Simulation summary

interstitial H near the interface of amorphous Al2O3 on amorphous InGa3Zn2O8, 4.0 Å into the amorphous InGa3Zn2O8 from interface 1, bonded to 1 O at charge +1, bonded to 1 Ga + 1 Zn at charge -1 | HSE (remark: one site in one model; one charge is only metastable; includes a wider rearrangement of the stack; this method missed its lab check) | thermodynamic transition level ε(+1/0) relative to the valence band maximum of amorphous InGa$_{3}$Zn$_{2}$O$_{8}$: 6.19 eV | (+1/0) charge transition level below the CBM of amorphous InGa$_{3}$Zn$_{2}$O$_{8}$: -3.33 eV | thermodynamic transition level ε(+1/0) relative to the valence band maximum of amorphous Al$_{2}$O$_{3}$: 5.95 eV | (+1/0) charge transition level below the CBM of amorphous Al$_{2}$O$_{3}$: -0.52 eV
Sn replacing Ga, plus added H, near the interface of an amorphous HfO$_{2}$ layer on amorphous InGa$_{3}$Zn$_{2}$O$_{8}$, 1.4 Å into the amorphous InGa3Zn2O8 from interface 1 | HISS (remark: one site in one model; a metastable level in HSE06; the glass itself may hold the carrier; the passivant doesn't stay bonded at the defect; the same calculation in HSE06 missed its lab check) | thermodynamic transition level ε(+1/0) relative to the valence band maximum of amorphous InGa$_{3}$Zn$_{2}$O$_{8}$: 3.59 eV